hydrogen interstitial at the WSi2(110)/Si(001) interface, 1.12×10¹⁴/cm²
functional: HSE06
remark: an idealized interface; the same calculation in r2SCAN failed its lab check
electron barrier: 0.77 eV
hole barrier: 0.38 eV

MgS0.4375Te0.5625/AlSb on AlSb(110)
functional: HSE06 + SOC
hole barrier from the first layer into the second: -1.432 eV
calculated first layer's gap: 2.711 eV
calculated second layer's gap: 1.543 eV

CdTe(110) [F-43m] deposited on NdPdBi(110) [F-43m]
functional: r2SCAN+rVV10 with HSE06 band edges
remark: 4f levels left out
valence offset (film less substrate): -1.32 eV
conduction offset (film less substrate): -0.24 eV

Ga-for-Si substitution at the abrupt interface of SiO2 with (001)-oriented Si, 0.42×10¹⁴/cm²
functional: r2SCAN
remark: a nearly equal site gives another shift; includes band bending; an idealized interface; this method failed its lab check
potential step from the dopant (rise of SiO2's bands against Si's): 0.14 eV

SiC(110) [F-43m] deposited on Ba4As2O(001) [I4/mmm]
functional: r2SCAN+rVV10 with HSE06 band edges
valence offset (film less substrate): -0.99 eV
conduction offset (film less substrate): 0.11 eV

InGaP2(100) [P-4m2] [zincblende (110)] deposited on Ge(110) [Fd-3m]
functional: HSE06
remark: not checked against measurements
valence offset (film less substrate): -0.92 eV
conduction offset (film less substrate): 0.16 eV

Fm-3m LaN(100) on F-43m SiGe(110)
functional: r2SCAN+rVV10
work of separation: 1.35 J/m²
shortest distance across: 1.71 Å
interface dipole: -2.48 eV

Hf5Ge3(10-10) [P6_3/mcm] on TiAl3(001) [I4/mmm]
functional: r2SCAN+rVV10
shortest distance across: 2.67 Å

PtBi2/Ge(001) contact
functional: r2SCAN with HSE06 band edges
remark: this method failed its lab check
electron barrier: 0.52 eV
hole barrier: 0.13 eV

film of Re(0001) on TeO2(101) (paratellurite type)
functional: r2SCAN+rVV10 with HSE06 band edges
electron barrier: 1.86 eV

BN(0001) [P6_3/mmc] on RuAl(111) [Pm-3m]
functional: r2SCAN+rVV10
remark: an idealized interface; this method failed its lab check
inverse interface capacitance with frozen ions: -5.6 m²/F
added equivalent oxide thickness with frozen ions: -1.9 Å

NbRu(111) [P4/mmm] on LaAsTe(001) [Pnma]
functional: r2SCAN+rVV10
remark: this method failed a lab check: work of separation
work of separation: 2.57 J/m²

junction between KNb0.75Sb0.25O3 and BaTiO3, coherently strained to (001)-oriented SrTiO3
functional: a dielectric-dependent hybrid + SOC
hole barrier from the first layer into the second: -0.685 eV
calculated first layer's gap: 3.339 eV
calculated second layer's gap: 3.203 eV

Rh(111) [Fm-3m] on Cr2AlC(0001) [P6_3/mmc]
functional: r2SCAN+rVV10
work of separation: 5.60 J/m²
shortest distance across: 2.24 Å
contact potential: 0.47 eV

junction between β-Al0.5Ga1.5O3 and β-Al1.5In0.25Ga0.25O3, coherently strained to (001)-oriented β-Al0.5Ga1.5O3
functional: a dielectric-dependent hybrid + SOC
electron barrier from the first layer into the second: 0.471 eV
calculated first layer's gap: 5.547 eV
calculated second layer's gap: 6.307 eV

TiN(001) on B-ended YB2(0001) (aluminium diboride structure)
functional: r2SCAN+rVV10
spacing: 2.21 Å

junction between In0.5625Ga0.4375As and GaAs0.5Sb0.5, coherently strained to (001)-oriented In0.6875Al0.3125As
functional: HSE06 + SOC
electron barrier from the first layer into the second: 0.454 eV
hole barrier from the first layer into the second: -0.339 eV
calculated first layer's gap: 0.489 eV
calculated second layer's gap: 0.605 eV

film of Re(0001) on CaMoO4(001) (scheelite type)
functional: r2SCAN+rVV10 with HSE06 band edges
remark: the interface didn't stay intact
electron barrier: 0.61 eV

La10Si8O3(10-10) [P6/mmm]/SnNb2O6(100) [C2/c] Schottky contact
functional: r2SCAN+rVV10 with HSE06 band edges
remark: this method failed a lab check: a barrier's change between two metals on one substrate
electron barrier: 0.59 eV
hole barrier: 1.89 eV

R-3m CaGa2As2(11-20) on P-4m2 AlGaAs2(100) [zincblende (110)]
functional: r2SCAN+rVV10 with HSE06 band edges
valence offset (film less substrate): 1.36 eV
conduction offset (film less substrate): 0.01 eV

Li2Te(111) [Fm-3m] deposited on TiO2(112) [I4_1/amd]
functional: r2SCAN+rVV10 with HSE06 band edges
valence offset (film less substrate): 3.35 eV
conduction offset (film less substrate): 2.68 eV

junction between InP and In0.625Al0.375As, coherently strained to (001)-oriented InP
functional: HSE06 + SOC
electron barrier from the first layer into the second: 0.048 eV
hole barrier from the first layer into the second: -0.284 eV
calculated first layer's gap: 1.384 eV
calculated second layer's gap: 1.149 eV

TiS2(0001) [P-3m1] deposited on MgAl2Se4(0001) [R-3m]
functional: r2SCAN+rVV10 with HSE06 band edges
valence offset (film less substrate): 0.08 eV
conduction offset (film less substrate): -1.27 eV

P63/mcm Sc5Si3(0001) on P-421m BaS3(101)
functional: r2SCAN+rVV10 with HSE06 band edges
remark: this method failed a lab check: a barrier's change between two metals on one substrate
electron barrier: 0.96 eV
hole barrier: 1.49 eV